Simulation summary

[a dielectric-dependent hybrid + spin-orbit coupling] K0.5Na0.5SbO3/SrTiO3 on SrTiO3(001) (remark: this method failed a lab check: barrier for electrons): electron barrier from the first layer into the second = 1.877 eV
[HSE06 + spin-orbit coupling] CdS0.5Te0.5/GaSb on AlSb(110) (remark: this method failed a lab check: barrier for electrons): electron barrier from the first layer into the second = 0.255 eV
[HSE06 + spin-orbit coupling] Ge/Si0.53125Ge0.46875 heterojunction, coherently strained to (001)-oriented Si: electron barrier from the first layer into the second = -0.229 eV, hole barrier from the first layer into the second = 0.573 eV, computed first layer's gap = 0.455 eV, computed second layer's gap = 0.799 eV
[HSE06 + spin-orbit coupling] In0.9375Al0.0625As/CdSe heterojunction, coherently strained to (110)-oriented GaSb (remark: this method failed a lab check: barrier for electrons): electron barrier from the first layer into the second = 0.226 eV
[HSE06 + spin-orbit coupling] CdSe0.375Te0.625/MgSe0.25Te0.75 heterojunction, coherently strained to (001)-oriented Hg0.3125Mg0.6875Te: electron barrier from the first layer into the second = 1.139 eV, hole barrier from the first layer into the second = 0.497 eV, computed first layer's gap = 1.092 eV, computed second layer's gap = 2.728 eV
[HSE06 + spin-orbit coupling] Al0.9375Ga0.0625N/Al0.0625Ga0.9375N heterojunction, coherently strained to (0001)-oriented GaN: electron barrier from the first layer into the second = -1.152 eV, computed first layer's gap = 4.930 eV, computed second layer's gap = 3.346 eV
[HSE06 + spin-orbit coupling] In0.5625Ga0.4375As/GaAs0.5Sb0.5 heterojunction, coherently strained to (001)-oriented InP: electron barrier from the first layer into the second = 0.496 eV, hole barrier from the first layer into the second = -0.355 eV, computed first layer's gap = 0.601 eV, computed second layer's gap = 0.741 eV
[a dielectric-dependent hybrid + spin-orbit coupling] BaTiO3/La0.5Y0.5ScO3 on SrTiO3(001) (remark: this method failed a lab check: barrier for electrons): electron barrier from the first layer into the second = 3.069 eV
[HSE06 + spin-orbit coupling] Ge/AlAs0.8125P0.125Sb0.0625 on Ge(110) (remark: this method failed a lab check: barrier for electrons): electron barrier from the first layer into the second = -0.058 eV
[HSE06 + spin-orbit coupling] Al0.875Ga0.125As/ZnSe heterojunction, coherently strained to (110)-oriented Ge (remark: this method failed a lab check: barrier for electrons): electron barrier from the first layer into the second = -0.222 eV
[HSE06 + spin-orbit coupling] GaN/In0.1875Al0.8125N heterojunction, coherently strained to (0001)-oriented Al0.9375Ga0.0625N: electron barrier from the first layer into the second = 0.192 eV, computed first layer's gap = 3.322 eV, computed second layer's gap = 3.616 eV
[HSE06 + spin-orbit coupling] In0.5Al0.125Ga0.375As/InP heterojunction, coherently strained to (001)-oriented InP: electron barrier from the first layer into the second = 0.183 eV, hole barrier from the first layer into the second = 0.377 eV, computed first layer's gap = 0.825 eV, computed second layer's gap = 1.384 eV
[HSE06 + spin-orbit coupling] GaAs/Al0.25Ga0.75P0.625Sb0.375 heterojunction, coherently strained to (001)-oriented GaAs: electron barrier from the first layer into the second = 0.300 eV, hole barrier from the first layer into the second = -0.180 eV, computed first layer's gap = 1.304 eV, computed second layer's gap = 1.425 eV
[HSE06 + spin-orbit coupling] InAs/InAs0.6875P0.3125 on InAs0.9375P0.0625(001): electron barrier from the first layer into the second = 0.137 eV, hole barrier from the first layer into the second = 0.088 eV, computed first layer's gap = 0.306 eV, computed second layer's gap = 0.531 eV
[HSE06 + spin-orbit coupling] In0.8125Al0.1875As0.1875Sb0.8125/In0.5625Al0.4375Sb on InSb(001): electron barrier from the first layer into the second = 0.476 eV, hole barrier from the first layer into the second = 0.034 eV, computed first layer's gap = 0.094 eV, computed second layer's gap = 0.604 eV
[HSE06 + spin-orbit coupling] GaN/Al0.375Ga0.625N on In0.3125Al0.6875N(10−10): electron barrier from the first layer into the second = 0.365 eV, computed first layer's gap = 3.043 eV, computed second layer's gap = 3.623 eV
[HSE06 + spin-orbit coupling] Mg0.0625Zn0.9375O/Mg0.25Zn0.75O heterojunction, coherently strained to (0001)-oriented Mg0.0625Zn0.9375O: electron barrier from the first layer into the second = 0.263 eV, computed first layer's gap = 2.606 eV, computed second layer's gap = 3.037 eV
[HSE06 + spin-orbit coupling] Hg0.4375Mg0.5625S0.75Se0.25/Hg0.1875Cd0.8125S heterojunction, coherently strained to (110)-oriented Hg0.0625Cd0.9375S: electron barrier from the first layer into the second = -0.205 eV, hole barrier from the first layer into the second = -0.033 eV, computed first layer's gap = 1.974 eV, computed second layer's gap = 1.737 eV
[a dielectric-dependent hybrid + spin-orbit coupling] Ba0.5Sr0.5TiO3/YGaO3 heterojunction, coherently strained to (001)-oriented SrTiO3 (remark: this method failed a lab check: barrier for electrons): electron barrier from the first layer into the second = 2.205 eV
[HSE06 + spin-orbit coupling] In0.0625Al0.6875Ga0.25N/GaN on GaN(0001): electron barrier from the first layer into the second = -0.597 eV, computed first layer's gap = 4.213 eV, computed second layer's gap = 3.223 eV
[HSE06 + spin-orbit coupling] Si0.34375Ge0.65625/Si0.6875Ge0.3125 heterojunction, coherently strained to (001)-oriented Si0.5625Ge0.4375: electron barrier from the first layer into the second = -0.257 eV, hole barrier from the first layer into the second = 0.309 eV, computed first layer's gap = 0.879 eV, computed second layer's gap = 0.931 eV
[a dielectric-dependent hybrid + spin-orbit coupling] CaZrO3/CaHfO3 heterojunction, coherently strained to (001)-oriented KTaO3 (remark: this method failed a lab check: barrier for electrons): electron barrier from the first layer into the second = 0.571 eV
[HSE06 + spin-orbit coupling] In0.0625Ga0.9375As/In0.125Al0.875As0.875P0.125 heterojunction, coherently strained to (110)-oriented GaAs: electron barrier from the first layer into the second = 0.147 eV, hole barrier from the first layer into the second = 0.513 eV, computed first layer's gap = 1.203 eV, computed second layer's gap = 1.863 eV
[HSE06 + spin-orbit coupling] Si0.90625Sn0.09375/Ge heterojunction, coherently strained to (001)-oriented Si: electron barrier from the first layer into the second = 0.429 eV, computed first layer's gap = 0.693 eV, computed second layer's gap = 0.455 eV